Calculated properties

Crystal, Space group, System, Theory, Remark, Result, measured
orthorhombic YAl₇N₈, "Cmmm, No. 65", "carbon at the nitrogen position (C_N) (site 2 of 3), 6.25% C doping", DFT (PBEsol), "doubtful: the moment doesn't fit the electron count, so bands are partly filled on this k-mesh", net spin moment of the cell 0.741 μB; largest spin moment on one atom 0.179 μB, -
trigonal SnGeTi₂O₈, "P3, No. 143", -, r2SCAN meta-GGA, -, volume 22.7 Å³ per atom, -
monoclinic Cs₄BiNbBr₄Cl₈, "C2/m, No. 12", -, MACE-MPA-0 (machine-learned potential), -, highest zone-centre vibration of the computed cell 334.4 cm⁻¹; energy of mixing from Cs4BiNbBr12 and Cs4BiNbCl12 in the R-3m structure -0.523 meV/atom, -
triclinic CuIn₂Al₃O₈, "P1, No. 1", "gallium at the indium position (Ga_In) (site 2 of 2), 1 out of 4", RPBE, doubtful, density of states within about 0.4 eV of the Fermi level 0.034 states/eV per atom, -
rhombohedral K₄BePAs(112̄0), "R3m, No. 160", film 14.2 angstroms in thickness, DFT-LDA, -, electron affinity 2.09 eV, -
trigonal MgZnSSe(112̄0), "P3m1, No. 156", film 6.1 angstroms in thickness, DFT (PBE), -, surface energy 0.43 J/m², -
2H-SiC(101̄0), "P6₃mc, No. 186", "16.0 Å slab, dangling bonds saturated with H", HSE06 hybrid DFT, -, theoretical smallest direct gap 3.942 eV, "bulk SiC (3C, F-43m): smallest direct gap 6.0 eV (298 K)"
KMgAs, P4/nmm, -, HSE06@PBE, -, theoretical band gap 1.78 eV, -
tetragonal MgCdTe₂, "P4̄m2, No. 115", "selenium at the tellurium position (Se_Te), 1 out of 16", DFT (PBE), -, substitution energy -0.46 eV, -
tetragonal LaCuGa₃, "I4mm, No. 107", -, DFT-LDA, -, density of states within about 0.4 eV of the Fermi level 0.333 states/eV per atom, -
diamond-cubic Ge, Fd-3m, "(110) surface, 10.2 Å film, hydrogen-capped", DFT (PBE), -, distance between the film's outermost nuclei other than H 8.041 Å; shortest distance between two atoms other than H 2.470 Å, -
Al₂O₃, -, "(100)-cut slab, ≈12 Å thick, Al → Sc substitution at the outermost Al sites", DFT (PBE), -, ionization potential 6.64 eV, -
Cd3Se2Te, P3m1, "(11-20) surface, 4.4 Å film", DFT (PBE), -, electron affinity 3.37 eV, -
tetragonal LiIn₂Ag, "P4/mmm, No. 123", -, PET-OMat-S (machine-learned potential), -, energy of mixing from LiAg3 and LiIn3 in the Pm-3m structure -32.42 meV/atom, -
Ta2Nb2AsP3, C2, "Hf substituting for Nb (site 1 of 2), 25% Hf", DFT (PBE), -, lattice constant a 4.790 Å; lattice constant b 11.59 Å; lattice constant c 4.791 Å; mean distance from the doped site to its 6 nearest neighbours 2.615 Å; change in volume per atom 1.634 %, -
Heusler MnNi₂Ge(110), -, film 8.1 angstroms in thickness, DFT (PBEsol), -, net magnetic moment 1.05 μB per atom, -
rhombohedral Bi₂Te₂Se, "R3̄m, No. 166", "isolated sheet, 3-layer", PBE+D3(BJ), -, ionization potential 4.99 eV, -
monoclinic TiAl(010), "C2/m, No. 12", film 13.2 angstroms in thickness, DFT (PBEsol), -, density of states within about 0.2 eV of the Fermi level 0.742 states/eV per atom, -
orthorhombic TiBe, "Imma, No. 74", -, DFT (PBE), -, volume 12.7 Å³ per atom, -
tetragonal CsK₃I₂Br₂, "I4/mmm, No. 139", -, DFT (PBE), -, density 2.951 g/cm³; mean distance to the nearest neighbour 3.477 Å; lattice constant a 7.277 Å; lattice constant c 14.11 Å; mean distance from K to its 6 nearest neighbours 3.584 Å, -
triclinic Ge₄SnSiN₈, "P1, No. 1", -, PBEsol+D3, doubtful: it includes the strain energy of another functional's geometry, energy of mixing from Ge2SiN4 and Ge2SnN4 in the Cc structure 5.586 meV/atom, -
monoclinic WTeO₆, "P2₁, No. 4", -, MACE-MPA-0 (machine-learned potential), doubtful, shear modulus (Hill average) 95.91 GPa; Young's modulus (Hill average) 228.3 GPa; highest zone-centre vibration of the computed cell 946.2 cm⁻¹; Poisson's ratio (Hill average) 0.190; longitudinal speed of sound in a polycrystal 6.364 km/s; transverse speed of sound in a polycrystal 3.936 km/s, -
orthorhombic HfZrNbN₃(010), "Imm2, No. 44", film 4.5 angstroms in thickness, PET-OMAD-S (machine-learned potential), -, surface energy 1.34 J/m², -
TiIrSi2, Pmc21, "(010) surface, 14.0 Å film", DFT (PBE), -, work function 4.68 eV, -
HfNiSi2, Pmn21, "(100) surface, 5.7 Å film", DFT (PBEsol), -, work function 4.31 eV, -
rutile HfO₂(110), -, film 6.9 angstroms in thickness, revPBE, -, electron affinity 3.21 eV, HfO2 (phase not stated): electron affinity 2.5 eV
CdZnCl4, C2/m, -, MACE-MPA-0+D3(BJ) (machine-learned potential), -, bulk modulus 23 GPa, -
Hf7TiC4N4, Pmm2, "neutral N interstitial, 32-atom cell", DFT (PBE), -, largest shift of a host atom 0.359 Å, -
B2 MgAu, Pm-3m, "(110) surface, 6.9 Å film", DFT (PBE), doubtful: it includes the strain energy of another functional's geometry, surface energy 0.77 J/m², -
tetragonal Pt₂Si(100), -, film 9.9 angstroms in thickness, DFT (PBEsol), -, theoretical band gap 0.00 eV, -
TaGe2Sb, R3m, "(11-20) surface, 3.7 Å film", DFT (PBE), doubtful: it includes the strain energy of another functional's geometry, surface energy 0.69 J/m², -
hexagonal GeO₂(0001), -, film 7.6 angstroms in thickness, PBE0@PBE, -, electron affinity 4.82 eV, -